When the gas-phase ion-pair formation e⁻ + IrCp(cod) → Ir(cod)⁺ + Cp⁻ + e⁻ (cod: 1,5-cyclooctadiene) is calculated with PBE0-D3(BJ)//ωB97X-D3(BJ) (remark: not checked against measurements), the thermochemical reaction threshold ΔE(0 K) is 8.99 eV.

When the gas-phase dissociative electron attachment e⁻ + InHMeCl → InMeCl + H⁻ is calculated with B2GP-PLYP-D3(BJ)//ωB97X-D3(BJ) (remark: not checked against measurements), the thermochemical reaction threshold ΔE(0 K) is 2.27 eV.

When MeSH adsorbed on hydroxylated α-Al2O3(0001), with 15.3 bridging OH per nm² (molecularly adsorbed at 0.73 per nm²) is calculated with r2SCAN+rVV10, the net charge of the adsorbed species by Bader partitioning is -0.01 e and the vacuum-level change caused by the adsorbate is 0.26 eV.

When the dissociation equilibrium [Mn(NH$_{3}$)(H$_{2}$O)$_{6}$]²⁺ ⇄ H⁺ + [Mn(NH$_{3}$)(OH)(H$_{2}$O)$_{4}$]⁺ + H$_{2}$O in aqueous medium is calculated with ωB97M-V/C-PCM//B3LYP-D4 with no outer waters and a literature proton hydration energy (remark: the same calculation in ωB97M-V/SMD missed its lab check), the acid dissociation exponent at 25 °C is 5.7.

We ran collision-limit rate theory on CCSD(T)//ωB97X-D3(BJ) on the gas-phase oxidative addition CoCp(CO) + HI → CoHCpI(CO) (remark: the same calculation in ωB97M-V missed its lab check on rates; no saddle was found, and the real rate may be far lower; a large T1 diagnostic; needs a change of spin, so may be far slower; may be far slower at low pressure) and found that its log₁₀ k$_{∞}$ at 100 °C (upper limit, singlet PES, k$_{∞}$ in cm³ molec⁻¹ s⁻¹) is -9.6, its log₁₀ k$_{∞}$ at 200 °C (upper limit, singlet PES, k$_{∞}$ in cm³ molec⁻¹ s⁻¹) is -9.5, its log₁₀ k$_{∞}$ at 300 °C (upper limit, singlet PES, k$_{∞}$ in cm³ molec⁻¹ s⁻¹) is -9.5 and its log₁₀ k$_{∞}$ at 400 °C (upper limit, singlet PES, k$_{∞}$ in cm³ molec⁻¹ s⁻¹) is -9.4.

When Cp-to-CHCHCHCHCH conversion on Co(0001) (both species adsorbed) is calculated with harmonic transition-state theory on rev-vdW-DF2 (remark: this method missed its lab check on barriers), the log10 of the forward rate constant in s⁻¹ at 200 °C is 4.8, the log10 of the forward rate constant in s⁻¹ at 300 °C is 6.2, the log10 of the forward rate constant in s⁻¹ at 400 °C is 7.1 and the log10(k$_{rev}$/s⁻¹) at 300 °C is 8.2.

When the gas-phase reaction Ga(tBu)3 + HF → Ga(tBu)2F + isobutane is calculated with transition-state theory on ωB97M-V//PBE0-D3(BJ) (remark: not checked against measurements; the barrier from the reactants' complex may be much higher), the log10(k$_{obs}$/s⁻¹) under pseudo-first-order conditions, 100 Pa co-reactant, 200 °C is 1.7, the log10(k$_{obs}$/s⁻¹) under pseudo-first-order conditions, 100 Pa co-reactant, 300 °C is 1.9 and the log10(k$_{obs}$/s⁻¹) under pseudo-first-order conditions, 100 Pa co-reactant, 400 °C is 2.0.

We ran transition-state theory with Eckart tunneling on PW6B95-D3(BJ)//ωB97X-D3(BJ) on the gas-phase reaction MoCl$_{5}$ + HI → MoCl$_{4}$I + HCl (remark: the same calculation in ωB97M-V missed its lab check on rates) and found that its log10 k at 100 °C (high-pressure limit, k in cm³ molecule⁻¹ s⁻¹) is -16.3, its log10 k at 200 °C (high-pressure limit, k in cm³ molecule⁻¹ s⁻¹) is -15.7, its log10 k at 300 °C (high-pressure limit, k in cm³ molecule⁻¹ s⁻¹) is -15.3 and its log10 k at 400 °C (high-pressure limit, k in cm³ molecule⁻¹ s⁻¹) is -15.0.

When the CH$_{3}$CH$_{2}$CHCH$_{2}$ adsorbate on Rh(111) is calculated with RPBE//rev-vdW-DF2 (remark: the same calculation in rev-vdW-DF2 missed its lab check), the chemisorption or physisorption energy (negative if bound) is -0.07 eV and the formation energy w.r.t. CH$_{4}$(g) + H$_{2}$(g) is 3.75 eV.

We ran CCSD(T)//PBE0-D3(BJ) on the gas-phase reaction ZrCl3I → ZrCl2I + Cl (remark: not checked against measurements) and found that its BDE_298 is 469.0 kJ mol⁻¹.

When Al(CH$_{3}$CH(CH$_{2}$)CH$_{3}$)F$_{2}$* → AlF$_{2}$* + CH$_{3}$CH(CH$_{2}$)CH$_{3}$* on IrAl(110) (mixed Al/Ir termination) is calculated with rev-vdW-DF2 (remark: this method missed its lab check; an earlier saddle may be higher; no saddle was found on the path), the top of the proposed energy profile, referenced to the adsorbed reactant is 0.31 eV and the maximum energy along the proposed reaction path, relative to the gas-phase reactant is -1.90 eV.

We ran B2GP-PLYP-D3(BJ)//ωB97X-D3(BJ) on the gas-phase dissociative ionization e⁻ + Y(tBu)Cl2 → YCl2⁺ + tBu + 2 e⁻ (remark: not checked against measurements) and found that its thermochemical reaction threshold ΔE(0 K) is 9.11 eV.

When randomly distributed H_N substitutional defects in cubic TiN (titanium nitride) (Fm$\bar{3}$m) (concentration 6% on the nitrogen sublattice, 2.9 per 100 sites overall) is calculated with r2SCAN on PBEsol geometries, the approx. Ti share of PDOS(E$_{F}$) is 90 %, the approx. N share of PDOS(E$_{F}$) is 10 % and the approx. H share of PDOS(E$_{F}$) is 0.0 %.

We ran r2SCAN+rVV10 on rescaled r2SCAN geometries on a neutral vacancy on the Ti sublattice in cubic intermetallic RuTi (Pm$\bar{3}$m) (μ_Ti taken from the elemental phase) (remark: not checked against measurements) and found that its defect formation enthalpy ΔH$_{f}$ is 4.02 eV.

When Mg at the Si position in β-Si$_{3}$N$_{4}$ (charge 0, spin 1, about Cs symmetry, nucleus: Si with 4 N at 1.72 to 1.74 Å, 1.74 Å from the atom with the most spin) is calculated with r2SCAN on HSE06 geometries (remark: the isotropic part lacks core polarization), the ²⁹Si Fermi contact term is 14.3 MHz and the axial spin-dipolar term b of the ²⁹Si A-tensor (A∥ = a$_{iso}$ + 2b) is -0.12 MHz.

We ran DFT-r2SCAN on a (201) twinning interface in monoclinic HfO$_{2}$ (remark: not checked against measurements) and found that its Griffith work of fracture to the crystal's plain, relaxed surfaces is 1.71 J/m^2 and its energy per unit area to cleave the defect-free crystal along the boundary planes is 3.30 J/m^2.

We ran BEEF-vdW on rev-vdW-DF2 geometries on an ordered monolayer of the phosphonic acid C12H27O3P (R-PO(OH)2 → RPO3H* + ½ H2, R = dodecyl) on bare W(110) (4.72 molecules per nm², 1 per cell) (remark: not checked against measurements) and found that its energy change per molecule on reaction of the gas with the uncoated surface (negative if energy is released) is -3.09 eV and its bare-surface work function Φ$_{0}$ is 5.07 eV.

When SiH$_{3}$Cl on an initially clean (111) surface of CoSi$_{2}$, topmost layers Si-Co-Si (molecularly adsorbed at 0.91 per nm²) is calculated with r2SCAN+rVV10 (remark: not checked against measurements; at best metastable, as a reacted form is lower in r2SCAN+rVV10), the E$_{slab}$+ads − E$_{slab}$ − E$_{ads}$,free is -0.29 eV.

We ran PBE0-D3(BJ)//ωB97X-D3(BJ) on the gas-phase dissociative electron attachment e⁻ + LaCl2(SMe) → LaCl(SMe) + Cl⁻ (remark: not checked against measurements) and found that its thermochemical reaction threshold ΔE(0 K) is 1.75 eV.

We ran r2SCAN+rVV10 on the reaction Al(acac)2* + F* + Hacac(g) → Al(acac)3* + HF(g) at a top Al atom (originally bonded to 5 F) on α-AlF$_{3}$(11$\bar{2}$0) slab (lateral cell area of 1.39 nm²) (remark: not checked against measurements; a state may be metastable) and found that its reaction energy of ligand uptake is 0.33 eV.

We ran harmonic transition-state theory on rev-vdW-DF2 on the dissociation of adsorbed CH$_{3}$ into adsorbed CH$_{2}$ and H on Ru(10$\bar{1}$1) (remark: this method missed its lab check on barriers) and found that its log10 of the forward rate constant in s⁻¹ at 200 °C is 9.5, its log10 of the forward rate constant in s⁻¹ at 300 °C is 10.1, its log10 of the forward rate constant in s⁻¹ at 400 °C is 10.5 and its lg(k$_{rev}$/s⁻¹) at 300 °C, site-normalised, unit coverages is 6.9.

We ran LAK on r2SCAN geometries on an O atom (bonded to 1 In, 1 Ga and 2 Zn; 3.69 Å from the defect) at an O vacancy holding one H (charge -1; as H on metal; the missing O was bonded to 1 In, 1 Ga and 2 Zn; nearest metals Ga at 1.5 Å, Zn at 1.9 Å, Zn at 2.6 Å, In at 2.7 Å and Ga at 3.6 Å) in amorphous In-Ga-Zn-O (In:Ga:Zn = 1:3:2) (remark: such values missed their lab check; a learned potential made the glass; it may ionize in a larger cell; metals trap two of the electrons, and in HSE06 such forms are almost never as stable as charge +1; the sign means little, as η is near 1) and found that its electric quadrupole coupling constant C_Q of the O-17 nucleus is 2.95 MHz.

When Ta on Ge's site in rutile GeO2 (P42/mnm) is calculated with DFT-HSE06 (remark: this method missed its lab check on levels), the E$_{ZPL}$ (hole capture, initial charge 0) is 3.65 eV, the lattice reorganization energy λ (h⁺ capture, initial q = 0) is 0.82 eV, the mean phonon energy E$_{ph}$ for capture of a hole by the 0 charge state is 90 meV, the lower limit of the Huang-Rhys parameter for hole capture at q = 0 is 9.1, the classical activation energy for non-radiative capture of a hole by the defect with charge 0 is 2.45 eV and the emission peak energy for radiative hole capture in charge state 0 is 2.83 eV.

When the removal of one surface atom as AlCl3(g) on initially bare AlN(10$\bar{1}$0) after substitution of 3.2 N per nm², each by 3 Cl (lateral cell area of 0.93 nm²) is calculated with rev-vdW-DF2//r2SCAN+rVV10 (remark: not checked against measurements; an upper bound), the removal energy at the easiest site found, with any ligands taken from the surface is 3.24 eV.

We ran r2SCAN+rVV10 on the reaction La-O + HF → La-F + H-O of one molecule with one La-O bond in amorphous LaAlO3 (at one 2.5 Å bond picked as typical, with the attacked La bonded to 8 O, and the leaving O to 1 Al and 3 La at angles of 92°, 98° and 104° to the bond, in the product) (remark: a learned potential made the glass; other bonds change too; the molecule falls apart with no barrier) and found that its Bader charge on the attacked La atom is 2.16 e, its Bader charge of the leaving oxygen is -1.46 e, its Bader charge q of the F from the incoming molecule is -0.82 e and its net Bader charge on the transferring H is 0.60 e.

When gaseous FeCpH(CO)⁻ (doublet, anion of: carbonyl(cyclopentadienyl)hydridoiron) is calculated with B2GP-PLYP-D3(BJ)//ωB97X-D3(BJ) (remark: spin-contaminated), the ΔE$_{elec}$ (quartet − doublet) is 1.09 eV.

We ran r2SCAN with semicore states on a Ga atom (bonded to 4 O at 1.83 to 1.87 Å) in a-InGaZnO$_{4}$ (cooling rate 270 K/ps) (quenched, defect-free, sample ID 5) (remark: such values missed their lab check; a learned potential made the glass) and found that its ⁷¹Ga quadrupole coupling constant (C_Q) is -14.0 MHz.

We ran LDA on r2SCAN+rVV10 geometries on the 180° domain wall parallel to (11$\bar{2}$0) in Al$_{0.500}$Mg$_{0.250}$Zr$_{0.250}$N (wurtzite, P6_3mc) (inversion domain boundary of armchair type, one random atomic arrangement on 240 sites, no configurational averaging) (remark: not checked against measurements; the walls aren't all flat) and found that its domain wall energy per unit area is 167 mJ/m² and its average domain wall migration barrier per unit area for a one-step advance of a flat wall is 98 mJ/m².

When the gas-phase dissociative ionization e⁻ + AlMe2(AsH3) → AlMe2 + AsH3⁺ + 2 e⁻ is calculated with CCSD(T)//ωB97X-D3(BJ) (remark: not checked against measurements), the thermochemical reaction threshold ΔE(0 K) is 9.98 eV.

We ran r2SCAN+rVV10 on TaF$_{5}$(ads) on clean Cu(111) (molecularly adsorbed at 1.14 per nm²) and found that its shortest Ta(adsorbate)-Cu(surface) bond length is 2.95 angstrom and its largest-magnitude change in Ta-F bond length on adsorption (signed) is 0.064 angstrom.

We ran rev-vdW-DF2 on the band of the umbrella of SnH3 bonded to Si (one mode per cell) at the reacting site after the step SnH4(g) → SnH3* + H* (at an adatom and the nearest rest atom (bare Si and bare Si)) on clean Si(111)-2×2 with adatoms (lateral cell size 1.5 nm²) (remark: the product may have lower forms) and found that its harmonic vibrational frequency is 623 1/cm.

When the aqueous conversion of [Fe(C2H6O2)(H2O)4]³⁺ (octahedral, sextet, ligand bound by 2 alcohol OH, protonated at coordinated alcohol O ×2) to [Fe(C2H6O2)(H2O)5]³⁺ (octahedral, sextet, ligand bound by 1 alcohol OH, protonated at alcohol O and coordinated alcohol O) (balanced by liquid water; ligand, in any protonation state: ethylene glycol) is calculated with LC-ωPBE-D3(BJ)/SMD//B3LYP-D4 with no outer waters (remark: not checked against measurements), the standard free energy change ΔG° at 25 °C is 5.3 kJ mol⁻¹.